First-principles data

DFT-HSE06 predicts that a Si vacancy near the interface between SiO2 and relaxed Si0.25Ge0.75(001) (8.0 angstroms inside the Si0.25Ge0.75 from interface 1, at a site with 3 Ge and 1 Si bonds) (remark: one site in one model; this method missed its lab check) has an isotropic Ge-73 hyperfine coupling of the atom with the most spin (charge state -3) of -193.0 MHz.